Simulation summary

Bi replacing Al at the Σ7 (321)[-111] symmetrical tilt grain boundary in face-centred cubic Al, GB coverage: 1 Bi/(0.30 nm²), loading: tension along the GB normal, T: 0 K, lateral lattice: fixed, bicrystal: 52 sites, min. width: 4.9 Å, GB spacing: 14 Å, strain reference: clean bicrystal length by r2SCAN meta-GGA (remark: not fully relaxed) => largest void radius r_void to the nearest atomic center at ε = 30% 3.5 angstrom, largest shear offset between neighbouring atoms at 30% strain 3.2 angstrom
one H trapped in an O vacancy in amorphous SnO2, mean over 4 sites with 2 Sn around the site, Fermi level at the conduction band minimum, against ½O2 and ½H2 by HSE06 hybrid DFT (remark: a learned potential made the glass; not checked against measurements) => defect formation energy, q = +1 2.04 eV